Simulation summary

| Crystal | Space group | System | Functional | Result |
|---|---|---|---|---|
| Zr3Ni12In | P-4m2 | - | r2SCAN | formation energy -0.37 eV per atom |
| IrSiS | P2_1/c | carriers: holes | HSE06 | hole mass in HSE06 without spin-orbit coupling, in the lightest direction 0.29 mₑ; hole mass in HSE06 without spin-orbit coupling, in the heaviest direction 1.29 mₑ; assured density-of-states mass of the holes in HSE06 without spin-orbit coupling 0.97 mₑ; complexity factor of the holes in HSE06 without spin-orbit coupling 3.9; assured complexity factor of the holes in HSE06 without spin-orbit coupling 3.7; least vertical distance from the holes' band to the next, near its edge, in HSE06 without spin-orbit coupling 0.00 eV |
| Ni7Te | I4/m | - | r2SCAN | density 8.66 g/cm³; energy above competing phases 65 meV/atom; cohesive energy 4.34 eV/atom; states at Fermi level 1.14 per eV per atom |
| Sc2AgGa | Fm-3m | (331) slab | r2SCAN | surface energy 1.41 J/m² |
| Ac3ThRh4 | Pmm2 | - | r2SCAN | density 10.94 g/cm³; energy above competing phases 47 meV/atom; cohesive energy 5.54 eV/atom; states at Fermi level 0.39 per eV per atom |
| BeGa2O4 | Pnma | (121) slab | r2SCAN+rVV10 | ionization energy 7.17 eV |
| Rb(HNO3)3(NO3) | R3 | - | r2SCAN+rVV10 | bulk modulus 9 GPa |
| β-NdIr2Si2 | - | (101) slab | r2SCAN | work function 3.43 eV |
| IrRe7Te8Se8Cl32 | P1 | - | HSE06+D3 | calculated band gap 2.02 eV |
| BeAuF7 | P3 | - | HSE06 | calculated least direct gap 3.11 eV |
| Li2YPt3 | P6/mmm | - | r2SCAN | magnetic moment 0.00 μB per atom |
| Ga36AsN35 | Pm | - | HSE06 | calculated band gap 0.00 eV |